At the PBE level, RuCuAl12 [Amm2] shows a density of electronic states g(E) within roughly 0.4 eV on either side of the Fermi level of 0.416 states/eV per atom.
At the rSCAN level, a two-dimensional structure of ordered InSe0.5S0.5 [P-3m1] (2-layer slab) shows an E_vac − E_CBM of 4.67 eV.
According to PBEsol, Tl2Ga2SeTe2S [Pm] (remark: doubtful: the cell and its end members may not have kept one structure) has a mixing energy relative to Tl2Ga2SeTe3 and Tl2Ga2SeS3 in the Pma2 structure of 12.58 meV per atom.
At the PET-OMat-S (machine-learned potential) level, WMoN2 [P3m1] shows a Hill-averaged shear modulus G_H of 65.90 GPa, an E_Hill of 183.2 GPa, a stiffness matrix element C11 of 337.2 GPa, a stiffness matrix element C12 of 218.5 GPa, a stiffness matrix element C13 of 207.9 GPa and a stiffness matrix element C33 of 629.8 GPa.